{"formula": "(201)-oriented Au3Ba3Mg surface", "sg": "C2/m", "xc": "DFT-r2SCAN", "work function φ [eV]": 2.33}